| Formula | Case | Method | Remark | Result |
|---|---|---|---|---|
| a-InGaZnO₄ (low density, 5.53 g/cc) | O atom (bonded to 1 In, 1 Ga and 2 Zn; 2.69 Å from the defect) at an O vacancy (charge +2; the missing O was bonded to 1 In, 1 Ga and 1 Zn; nearest metals Ga at 1.8 Å, Zn at 1.8 Å, In at 2.2 Å, Zn at 2.8 Å and Zn at 3.3 Å) | DFT-r2SCAN | not checked against measurements; a learned potential made the glass; without the cell's charged background, about 0.2 eV higher per unit of positive charge; with the core hole its sign may differ | O 1s binding energy shift in the initial-state approximation, relative to the O mean in the pristine film 0.12 eV; O 1s BE shift (initial state only, same atom, defective minus pristine) 0.15 eV |
| amorphous 10:1:1 indium-gallium-zinc oxide | O atom (bonded to 2 In and 1 Ga; 2.52 Å from the defect) at interstitial H (charge -1; as H on metal; nearest metals In at 1.9 Å, In at 2.0 Å, Ga at 2.8 Å, Ga at 3.0 Å and In at 3.1 Å) | DFT-r2SCAN | not checked against measurements; a learned potential made the glass; usually not the lowest form at this charge; without the cell's charged background, about 0.2 eV higher per unit of positive charge; with the core hole its sign may differ | O 1s binding energy shift in the initial-state approximation, relative to the O mean in the pristine film 0.18 eV; O 1s BE shift (initial state only, same atom, defective minus pristine) -0.18 eV |
| Ga₂O₃ with an amorphous structure | O atom (bonded to 4 Ga; 3.90 Å from the defect) at interstitial H (charge -1; as H on metal; nearest metals Ga at 1.5 Å, Ga at 2.9 Å, Ga at 2.9 Å, Ga at 3.0 Å and Ga at 3.0 Å) | DFT-r2SCAN | not checked against measurements; a learned potential made the glass; usually not the lowest form at this charge; includes a lasting rearrangement of the glass; without the cell's charged background, about 0.2 eV higher per unit of positive charge; with the core hole its sign may differ | O 1s binding energy shift in the initial-state approximation, relative to the O mean in the pristine film -0.10 eV; O 1s BE shift (initial state only, same atom, defective minus pristine) -0.13 eV |
| amorphous 3:1:1 indium-gallium-zinc oxide | O vacancy holding one H (charge -1; with two electrons trapped on metals) | DFT-r2SCAN | not checked against measurements; a learned potential made the glass; without the cell's charged background, about 0.2 eV higher per unit of positive charge; with the core hole its sign may differ; most sites may ionize in a larger cell; some sites include a lasting rearrangement of the glass; most sites are probably less stable than at charge +1 | initial-state O 1s core-electron binding energy shift (ΔCEBE) from the same atoms in the defect-free host, averaged over O within 4 Å of the defect, mean of 9 sites sampled -0.08 eV; initial-state O 1s core-electron binding energy shift (ΔCEBE) from the same atoms in the defect-free host, averaged over O within 4 Å of the defect, minimum of 9 sites sampled -0.18 eV; defect-induced change in the average initial-state 1s binding energy of the same oxygen atoms within 4 Å of the defect (maximum across 9 sites) 0.07 eV |
| amorphous In-Ga-Zn oxide (In:Ga:Zn = 1:1:4) | O atom (bonded to 4 Zn; 3.58 Å from the defect) at interstitial H (charge -1; as a hydroxyl; nearest metals Zn at 2.5 Å, In at 2.5 Å, Zn at 2.6 Å, Zn at 2.6 Å and In at 2.7 Å) | DFT-r2SCAN | not checked against measurements; a learned potential made the glass; it may ionize in a larger cell; metals trap two of the electrons, and in HSE06 such forms are almost never as stable as charge +1; includes a lasting rearrangement of the glass; without the cell's charged background, about 0.2 eV higher per unit of positive charge; with the core hole its sign may differ | O 1s binding energy shift in the initial-state approximation, relative to the O mean in the pristine film -0.23 eV; O 1s BE shift (initial state only, same atom, defective minus pristine) 0.01 eV |
| amorphous 3:1:2 indium-gallium-zinc oxide | O atom (neighbours Ga at 1.86 Å (which has 4 O), Zn at 1.86 Å (4 O), In at 2.18 Å (6 O)), defect-free, melt-quenched sample 6 | DFT-r2SCAN | not checked against measurements; a learned potential made the glass | O 1s binding energy shift in the initial-state approximation, relative to the O mean in the pristine film -0.06 eV |
| amorphous 1:1:2 indium-gallium-zinc oxide | O atom (bonded to 1 In, 1 Ga and 1 Zn; 2.79 Å from the defect) at an O vacancy holding one H (charge +1; as H on metal; the missing O was bonded to 1 In and 2 Zn; nearest metals Zn at 1.8 Å, In at 2.0 Å, Zn at 2.8 Å, Zn at 2.9 Å and Zn at 3.0 Å) | DFT-r2SCAN | not checked against measurements; a learned potential made the glass; without the cell's charged background, about 0.2 eV higher per unit of positive charge; with the core hole its sign may differ | O 1s binding energy shift in the initial-state approximation, relative to the O mean in the pristine film -0.09 eV; O 1s BE shift (initial state only, same atom, defective minus pristine) 0.08 eV |
| amorphous GaZnO_x (Ga/Zn = 1/5) | O atom (bonded to 4 Zn; 2.96 Å from the defect) at interstitial H (charge -1; as H on metal; nearest metals Zn at 1.6 Å, Zn at 2.7 Å, Zn at 2.8 Å, Zn at 3.0 Å and Zn at 3.2 Å) | DFT-r2SCAN | not checked against measurements; a learned potential made the glass; usually not the lowest form at this charge; includes a lasting rearrangement of the glass; without the cell's charged background, about 0.2 eV higher per unit of positive charge; with the core hole its sign may differ | O 1s binding energy shift in the initial-state approximation, relative to the O mean in the pristine film 0.11 eV; O 1s BE shift (initial state only, same atom, defective minus pristine) -0.14 eV |
| amorphous InZnO_x (In/Zn = 1/5) | O atom (bonded to 1 In and 3 Zn; 3.55 Å from the defect) at an O vacancy (charge 0; the missing O was bonded to 3 In and 2 Zn; nearest metals In at 1.5 Å, Zn at 2.2 Å, Zn at 2.3 Å, In at 2.6 Å and In at 2.6 Å) | DFT-r2SCAN | not checked against measurements; a learned potential made the glass; with the core hole its sign may differ | O 1s binding energy shift in the initial-state approximation, relative to the O mean in the pristine film 0.24 eV; O 1s BE shift (initial state only, same atom, defective minus pristine) 0.10 eV |
| amorphous GaZnO_x (Ga/Zn = 1/2) | O atom (bonded to 1 Ga and 3 Zn; 2.86 Å from the defect) at interstitial H (charge -1; as H on metal; nearest metals Zn at 1.6 Å, Zn at 1.7 Å, Zn at 2.9 Å, Ga at 3.0 Å and Zn at 3.2 Å) | DFT-r2SCAN | not checked against measurements; a learned potential made the glass; usually not the lowest form at this charge; without the cell's charged background, about 0.2 eV higher per unit of positive charge; with the core hole its sign may differ | O 1s binding energy shift in the initial-state approximation, relative to the O mean in the pristine film 0.48 eV; O 1s BE shift (initial state only, same atom, defective minus pristine) -0.20 eV |
| amorphous InGaO_x (In/Ga = 1/1) | O atom (bonded to 3 In and 1 Ga; 3.01 Å from the defect) at an O vacancy holding two H (charge 0; as two H on metals; the missing O was bonded to 1 In and 2 Ga; nearest metals Ga at 1.9 Å, Ga at 2.0 Å, In at 2.2 Å, In at 3.5 Å and Ga at 3.7 Å) | DFT-r2SCAN | not checked against measurements; a learned potential made the glass; with the core hole its sign may differ | O 1s binding energy shift in the initial-state approximation, relative to the O mean in the pristine film 0.20 eV; O 1s BE shift (initial state only, same atom, defective minus pristine) 0.01 eV |
| amorphous In-Ga-Zn oxide (In:Ga:Zn = 3:2:1) | O atom (bonded to 2 In and 1 Ga; 3.09 Å from the defect) at an O vacancy (charge 0; the missing O was bonded to 2 In, 1 Ga and 1 Zn; nearest metals Zn at 1.7 Å, Ga at 1.7 Å, In at 2.6 Å, In at 3.0 Å and In at 3.7 Å) | DFT-r2SCAN | not checked against measurements; a learned potential made the glass; with the core hole its sign may differ | O 1s binding energy shift in the initial-state approximation, relative to the O mean in the pristine film 0.25 eV; O 1s BE shift (initial state only, same atom, defective minus pristine) 0.11 eV |
| amorphous 2:1:1 indium-gallium-zinc oxide | O atom (bonded to 2 In and 1 Zn; 2.55 Å from the defect) at an O vacancy (charge 0; the missing O was bonded to 3 In and 1 Zn; nearest metals Zn at 1.7 Å, In at 2.1 Å, In at 2.1 Å, In at 2.6 Å and In at 3.5 Å) | DFT-r2SCAN | not checked against measurements; a learned potential made the glass; with the core hole its sign may differ | O 1s binding energy shift in the initial-state approximation, relative to the O mean in the pristine film -0.04 eV; O 1s BE shift (initial state only, same atom, defective minus pristine) -0.03 eV |
| amorphous InGaO_x (In/Ga = 2/1) | O atom (neighbours Ga at 1.86 Å (which has 4 O), In at 2.04 Å (5 O), In at 2.13 Å (6 O); 3.12 Å from the defect) at an O vacancy holding one H (charge -1; as H on metal; the missing O was bonded to 2 In and 1 Ga; nearest metals In at 1.8 Å, In at 2.2 Å, Ga at 2.9 Å, Ga at 3.2 Å and Ga at 3.2 Å) | DFT-r2SCAN | not checked against measurements; a learned potential made the glass; it may ionize in a larger cell; metals trap two of the electrons, and in HSE06 such forms are almost never as stable as charge +1; without the cell's charged background, about 0.2 eV higher per unit of positive charge; with the core hole its sign may differ | O 1s binding energy shift in the initial-state approximation, relative to the O mean in the pristine film -0.02 eV; O 1s BE shift (initial state only, same atom, defective minus pristine) 0.34 eV |
| amorphous 2:2:1 indium-gallium-zinc oxide | O atom (bonded to 1 In, 1 Ga and 1 Zn; 3.16 Å from the defect) at interstitial H (charge -1; as a hydroxyl; nearest metals In at 2.6 Å, In at 2.6 Å, In at 2.8 Å, Zn at 3.1 Å and In at 3.2 Å) | DFT-r2SCAN | not checked against measurements; a learned potential made the glass; metals trap two of the electrons, and in HSE06 such forms are almost never as stable as charge +1; includes a lasting rearrangement of the glass; without the cell's charged background, about 0.2 eV higher per unit of positive charge; with the core hole its sign may differ | O 1s binding energy shift in the initial-state approximation, relative to the O mean in the pristine film -0.82 eV; O 1s BE shift (initial state only, same atom, defective minus pristine) 0.04 eV |
| amorphous InZnO_x (In/Zn = 1/3) | O atom (bonded to 4 Zn; 3.68 Å from the defect) at interstitial H (charge -1; as a hydroxyl; nearest metals Zn at 2.4 Å, Zn at 2.5 Å, Zn at 2.6 Å, Zn at 2.6 Å and Zn at 2.7 Å) | DFT-r2SCAN | not checked against measurements; a learned potential made the glass; it may ionize in a larger cell; metals trap two of the electrons, and in HSE06 such forms are almost never as stable as charge +1; without the cell's charged background, about 0.2 eV higher per unit of positive charge; with the core hole its sign may differ | O 1s binding energy shift in the initial-state approximation, relative to the O mean in the pristine film -0.24 eV; O 1s BE shift (initial state only, same atom, defective minus pristine) -0.02 eV |
| amorphous GaZnO_x (Ga/Zn = 5/1) | O atom (of a hydroxyl; neighbours Ga at 1.85 Å (which has 4 O), Zn at 2.01 Å (5 O); H at 0.966 Å; 0.97 Å from the defect) at interstitial H (charge +1; as a hydroxyl; nearest metals Ga at 2.5 Å, Zn at 2.6 Å, Ga at 2.8 Å, Ga at 3.4 Å and Zn at 3.5 Å) | DFT-r2SCAN | not checked against measurements; a learned potential made the glass; includes a lasting rearrangement of the glass; without the cell's charged background, about 0.2 eV higher per unit of positive charge; with the core hole its sign may differ | O 1s binding energy shift in the initial-state approximation, relative to the O mean in the pristine film 0.50 eV; O 1s BE shift (initial state only, same atom, defective minus pristine) 1.01 eV |
| amorphous In-Ga-Zn oxide (In:Ga:Zn = 4:2:3) | O atom (bonded to 1 Ga and 2 Zn; to 1 Ga and 3 Zn without the defect; 2.93 Å from the defect) at an O vacancy holding two H (charge 0; as two H on metals; the missing O was bonded to 3 In; nearest metals In at 1.9 Å, In at 2.2 Å, In at 2.3 Å, Zn at 2.9 Å and Zn at 3.2 Å) | DFT-r2SCAN | not checked against measurements; a learned potential made the glass; with the core hole its sign may differ | O 1s binding energy shift in the initial-state approximation, relative to the O mean in the pristine film -0.16 eV; O 1s BE shift (initial state only, same atom, defective minus pristine) -0.16 eV |
| amorphous 4:1:1 indium-gallium-zinc oxide | O atom (bonded to 3 In; to 3 In and 1 Ga without the defect; 2.91 Å from the defect) at an O vacancy (charge +2; the missing O was bonded to 3 In and 1 Zn; nearest metals In at 2.3 Å, In at 2.4 Å, In at 2.4 Å, Zn at 2.7 Å and Ga at 3.6 Å) | DFT-r2SCAN | not checked against measurements; a learned potential made the glass; includes a lasting rearrangement of the glass; without the cell's charged background, about 0.2 eV higher per unit of positive charge; with the core hole its sign may differ | O 1s binding energy shift in the initial-state approximation, relative to the O mean in the pristine film -0.22 eV; O 1s BE shift (initial state only, same atom, defective minus pristine) -0.52 eV |
| amorphous In-Ga-Zn oxide (In:Ga:Zn = 5:1:6) | O atom (bonded to 1 In, 2 Ga and 1 Zn; 3.04 Å from the defect) at an O vacancy (charge 0; the missing O was bonded to 1 In, 1 Ga and 1 Zn; nearest metals Ga at 1.5 Å, Zn at 1.7 Å, In at 2.4 Å, Zn at 3.2 Å and In at 3.7 Å) | DFT-r2SCAN | not checked against measurements; a learned potential made the glass; with the core hole its sign may differ | O 1s binding energy shift in the initial-state approximation, relative to the O mean in the pristine film 0.63 eV; O 1s BE shift (initial state only, same atom, defective minus pristine) -0.17 eV |